a-InGaZnO4 (cooling rate 270 K/ps), O atom (bonded to 2 Ga and 1 Zn; 2.97 Å from the defect) at an O vacancy holding one H (charge +1; as H on metal; the missing O was bonded to 1 Ga and 3 Zn; nearest metals Ga at 1.8 Å, Zn at 2.1 Å, Zn at 2.3 Å, Zn at 2.8 Å and Zn at 2.9 Å); DFT-r2SCAN (remark: not checked against measurements; a learned potential made the glass; without the cell's charged background, about 0.2 eV higher per unit of positive charge; with the core hole its sign may differ); initial-state oxygen 1s core-electron binding energy minus its mean value in the film without defects 0.13 eV; initial-state O 1s core-level shift (CLS) from the same atom's binding energy in the pristine structure 0.20 eV